Calculated properties

In-Zn-O in the amorphous phase (In:Zn at. ratio 1:3), O atom (neighbours Zn at 1.84 Å (which has 3 O), Zn at 1.94 Å (4 O), Zn at 1.96 Å (4 O), Zn at 2.24 Å (4 O); 3.4 Å from the defect) at an O vacancy holding one H (charge +1; as H on metal; the missing O was bonded to 4 Zn; nearest metals Zn at 1.9 Å, Zn at 2.0 Å, Zn at 2.1 Å, Zn at 2.7 Å and Zn at 3.4 Å) / HSE06 ΔSCF on r2SCAN geometries (remark: not checked against measurements; a learned potential made the glass; without the cell's charged background, about 0.2 eV higher per unit of positive charge) / core-level O 1s binding-energy shift (relative to its element's mean in the defect-free film): 0.38 eV
In-Ga-O in the amorphous phase (In:Ga at. ratio 3:1), O atom (neighbours In at 2.03 Å (which has 4 O), In at 2.10 Å (6 O), In at 2.20 Å (5 O); 2.63 Å from the defect) at an O vacancy holding two H (charge 0; as two H on metals; the missing O was bonded to 3 In and 1 Ga; nearest metals Ga at 2.1 Å, In at 2.2 Å, In at 2.2 Å, In at 2.3 Å and In at 3.6 Å) / LAK ΔSCF on r2SCAN geometries (remark: not checked against measurements; a learned potential made the glass) / core-level O 1s binding-energy shift (relative to its element's mean in the defect-free film): -0.58 eV
α-cristobalite SiO2(101) with 4.9 single silanols per nm², O atom (in C4H10InO3; bonded to O and In; accepting an H bond from O) of the adsorbed product of the step O-InEt2* + O3 → O-InEt(OOOEt)* (earlier: InEt3 binds at O-H and loses Et as C2H6), coverage 0.61 per nm² / HSE06 ΔSCF on r2SCAN+rVV10 geometries (remark: not checked against measurements; the product may have lower forms) / core-level O 1s binding-energy shift (relative to O bonded to O in gaseous O3): -3.89 eV
bare anatase TiO2(101), O atom (bonded to C, and to Ti of the surface; accepting an H bond from O) of intact adsorbed acetylacetone (enol), coverage 0.86 per nm² / PBEsol ΔSCF on r2SCAN+rVV10 geometries (remark: not checked against measurements) / core-level O 1s binding-energy shift (relative to O bonded to C in gaseous Hacac): 0.39 eV
bixbyite In2O3, Hf–F complex (Hf_In–F_i), charge 0, on the In site with 6 O at 2.13 to 2.23 Å, atom: O with 1 Hf at 2.06 Å, 3 In at 2.08 to 2.62 Å and 1 F at 2.38 Å, 2.1 Å from the defect / HSE06 ΔSCF on r2SCAN geometries (remark: such values missed their lab check) / core-level O 1s binding-energy shift (relative to the perfect crystal): -0.42 eV
wurtzite BeO, B–vacancy complex (B_Be–V_Be), charge -1, atom: O with 1 B at 1.42 Å and 2 Be at 1.62 Å, 1.4 Å from the defect / PBEsol ΔSCF on r2SCAN geometries (remark: such values missed their lab check) / core-level O 1s binding-energy shift (relative to the perfect crystal): -0.68 eV
a-In–Ga–Zn–O with cation ratio In:Ga:Zn = 2:3:1, O atom (neighbours Ga at 1.83 Å (which has 3 O), Ga at 1.85 Å (4 O), Ga at 1.87 Å (5 O); 2.45 Å from the defect) at interstitial H (charge -1; as H on metal; nearest metals Ga at 1.6 Å, Ga at 2.3 Å, Ga at 2.5 Å, Ga at 2.7 Å and Ga at 3.0 Å) / LAK ΔSCF on r2SCAN geometries (remark: not checked against measurements; a learned potential made the glass; usually not the lowest form at this charge; without the cell's charged background, about 0.2 eV higher per unit of positive charge) / core-level O 1s binding-energy shift (relative to its element's mean in the defect-free film): -0.11 eV
HfO2/SiO2 on Si(001), O atom (bonded to 2 Si at 1.60 to 1.63 Å with an angle of 136°; 4.9 Å from the defect's centre; 1.7 Å into the amorphous SiO2 from the SiO2/HfO2 interface nearest the channel's upper face) at an O vacancy (charge 0; 0.1 Å into the amorphous HfO2 from the SiO2/HfO2 interface nearest the channel's upper face) in a stack / r2SCAN ΔSCF on HSE06 geometries (remark: atoms' shifts narrowly missed their lab check; one small model of the interface; includes a wider rearrangement of the stack; atoms move off their sites) / core-level O 1s binding-energy shift (relative to the mean line inside the amorphous SiO2 on the channel's upper face without the defect): -0.11 eV